DFT results

formula; case; theory; remark; quadrupole interaction constant C_Q of the ⁷¹Ga nucleus [MHz]
low-density a-InGaZnO4 model with ρ = 5.24 g·cm⁻³; Ga atom (bonded to 5 O at 1.87 to 2.05 Å), defect-free, quenched sample 6; HSE06 on r²SCAN geometries; "such values missed their lab check; a learned potential made the glass"; -8.6